r2SCAN+rVV10 predicts that the reaction N2H4(g) → NH2* + NH2* (dissociative adsorption; NH2 goes to the Ga rest atom and NH2 to the Ga adatom) at an adatom and the nearest rest atom (bare Ga and bare Ga) on clean GaN(0001) surface with gallium adatoms in a (2×2) arrangement (lateral cell area of 1.05 nm²) has a distance between N and Ga at the transition state, the shorter of two bonds the reaction forms of 2.03 Å, a TS bond distance N-Ga, longer of the two bonds formed in the reaction of 2.05 Å, a d(N–N) at the TS (bond cleaved) of 1.78 Å and a lower bound on the imaginary vibrational wavenumber of the transition state of 781 cm^-1.